Compound & System & Functional & Remark & Distance from N to its nearest bonded H neighbour [Å] & Maximum N–H bond length [Å] & Length of the N–Si bond [Å] & Interatomic distance of the N-Hf bond (substrate to adsorbate) [Å] & Donated H-bond length (H···N) [Å] \\
\hline
β-Si3N4 (0001) with surface densities of 6.0 nm⁻² for NH2 and 6.0 nm⁻² for NH & surface N atom (bonded to 2 H and Si, and to Hf of the adsorbate; donating an H bond to N; 0.1 Å above the adsorbate-free surface's top heavy atom; one of 2 alike) beside the adsorbed product of the step N-H* + N-HfCl3* → (N)2HfCl2* + HCl (earlier: HfCl4 binds at N-H and loses Cl as HCl), surface coverage 0.67 nm⁻² & r2SCAN+rVV10 & the product may have lower forms & 1.01 & 1.02 & 1.75 & 2.45 & 2.24 \\